Computed values

## CaFe6Ga6 (space group Immm)
r2SCAN+DMFT at 600 K with a fixed double counting, paramagnetic, with an assumed rate for phonons results
dc resistivity ρ at T = 600 K (DMFT): 151 μΩ·cm
thermopower S (DMFT, PM phase, 600 K): -6 μV K⁻¹

## LuMnGe2 (space group Cmmm)
r2SCAN+DMFT at 600 K with a fixed double counting, paramagnetic, with an assumed rate for phonons results
dc resistivity ρ at T = 600 K (DMFT): 232 μΩ·cm
DMFT Seebeck coefficient at 600 K: -8.4 μV K⁻¹

## Mn2CoGa (space group Imm2)
r2SCAN+DMFT at 600 K with a fixed double counting, paramagnetic, with an assumed rate for phonons results
dc resistivity ρ at T = 600 K (DMFT): 173 μΩ·cm
DMFT Seebeck coefficient at 600 K: -4.4 μV K⁻¹

## CoGa (space group P21)
r2SCAN+DMFT at 600 K with a fixed double counting, paramagnetic, with an assumed rate for phonons results
remark: with mostly assumed scattering
dc resistivity ρ at T = 600 K (DMFT): 112 μΩ·cm

## AlB2-type CrB2 (space group P6/mmm)
r2SCAN+DMFT at 600 K with a fixed double counting, paramagnetic, with an assumed rate for phonons results
dc resistivity ρ at T = 600 K (DMFT): 56 μΩ·cm
DMFT Seebeck coefficient at 600 K: -0.3 μV K⁻¹

## D019 Fe3Ga (space group P63/mmc)
r2SCAN+DMFT at 600 K with a fixed double counting, paramagnetic, with an assumed rate for phonons results
dc resistivity ρ at T = 600 K (DMFT): 107 μΩ·cm

## Fe4Zn5 (space group I4/mmm)
r2SCAN+DMFT at 600 K with a fixed double counting, paramagnetic, with an assumed rate for phonons results
dc resistivity ρ at T = 600 K (DMFT): 157 μΩ·cm
DMFT Seebeck coefficient at 600 K: -6.6 μV K⁻¹

## tricobalt boride (space group Pnma)
r2SCAN+DMFT at 600 K with a fixed double counting, paramagnetic, with an assumed rate for phonons results
dc resistivity ρ at T = 600 K (DMFT): 75 μΩ·cm

## Fe4Pd5 (space group I4/mmm)
r2SCAN+DMFT at 600 K with a fixed double counting, paramagnetic, with an assumed rate for phonons results
dc resistivity ρ at T = 600 K (DMFT): 108 μΩ·cm
thermopower S (DMFT, PM phase, 600 K): -10 μV K⁻¹

## TbNb2Fe9 (space group R-3m)
r2SCAN+DMFT at 600 K with a fixed double counting, paramagnetic, with an assumed rate for phonons results
dc resistivity ρ at T = 600 K (DMFT): 90 μΩ·cm

## RbW2O6 (space group R3m)
r2SCAN+DMFT at 600 K, paramagnetic, with an assumed rate for phonons results
dc resistivity ρ at T = 600 K (DMFT): 649 μΩ·cm
DMFT Seebeck coefficient at 600 K: -89.4 μV K⁻¹

## Hf3Fe8Zn (space group R3m)
r2SCAN+DMFT at 600 K with a fixed double counting, paramagnetic, with an assumed rate for phonons results
dc resistivity ρ at T = 600 K (DMFT): 115 μΩ·cm

## Cu2MnAl Heusler alloy (space group Fm-3m)
r2SCAN+DMFT at 600 K with a fixed double counting, paramagnetic, with an assumed rate for phonons results
dc resistivity ρ at T = 600 K (DMFT): 148 μΩ·cm
DMFT Seebeck coefficient at 600 K: 14.5 μV K⁻¹

## CsCr2Se4 (space group P2/m)
r2SCAN+DMFT at 600 K with a fixed double counting, paramagnetic, with an assumed rate for phonons results
dc resistivity ρ at T = 600 K (DMFT): 389 μΩ·cm

## dimanganese arsenide (space group P4/nmm)
r2SCAN+DMFT at 600 K with a fixed double counting, paramagnetic, with an assumed rate for phonons results
dc resistivity ρ at T = 600 K (DMFT): 269 μΩ·cm
thermopower S (DMFT, PM phase, 600 K): -7 μV K⁻¹

## Co5Ga6 (space group Immm)
r2SCAN+DMFT at 600 K with a fixed double counting, paramagnetic, with an assumed rate for phonons results
remark: with mostly assumed scattering
dc resistivity ρ at T = 600 K (DMFT): 56 μΩ·cm
DMFT Seebeck coefficient at 600 K: -6.4 μV K⁻¹

## Fe3Ni (space group Cmmm)
r2SCAN+DMFT at 600 K with a fixed double counting, paramagnetic, with an assumed rate for phonons results
dc resistivity ρ at T = 600 K (DMFT): 69 μΩ·cm
DMFT Seebeck coefficient at 600 K: 2 μV K⁻¹

## TiFeNi6 (space group P4/mmm)
r2SCAN+DMFT at 600 K with a fixed double counting, paramagnetic, with an assumed rate for phonons results
dc resistivity ρ at T = 600 K (DMFT): 161 μΩ·cm

## Mn4Al11 (space group P-1)
r2SCAN+DMFT at 600 K with a fixed double counting, paramagnetic, with an assumed rate for phonons results
dc resistivity ρ at T = 600 K (DMFT): 522 μΩ·cm

## Mn4Fe2Ga3 (space group P-3m1)
r2SCAN+DMFT at 600 K with a fixed double counting, paramagnetic, with an assumed rate for phonons results
dc resistivity ρ at T = 600 K (DMFT): 191 μΩ·cm
thermopower S (DMFT, PM phase, 600 K): -3 μV K⁻¹

## Mn3Pt5 (space group Cmmm)
r2SCAN+DMFT at 600 K with a fixed double counting, paramagnetic, with an assumed rate for phonons results
dc resistivity ρ at T = 600 K (DMFT): 78 μΩ·cm
DMFT Seebeck coefficient at 600 K: 14.4 μV K⁻¹

## Mn4RuAl5 (space group P4/m)
r2SCAN+DMFT at 600 K with a fixed double counting, paramagnetic, with an assumed rate for phonons results
dc resistivity ρ at T = 600 K (DMFT): 142 μΩ·cm
DMFT Seebeck coefficient at 600 K: -2.7 μV K⁻¹

## Fe6CoGe (space group R-3m), double counting: fixed, bands: r2scan, kelvin: 600
r2SCAN+DMFT at 600 K with a fixed double counting, paramagnetic, with an assumed rate for phonons results
dc resistivity ρ at T = 600 K (DMFT): 105 μΩ·cm
DMFT Seebeck coefficient at 600 K: 5.6 μV K⁻¹

## VMnGa5 (space group Cmmm)
r2SCAN+DMFT at 600 K with a fixed double counting, paramagnetic, with an assumed rate for phonons results
dc resistivity ρ at T = 600 K (DMFT): 184 μΩ·cm
thermopower S (DMFT, PM phase, 600 K): 0.0 μV K⁻¹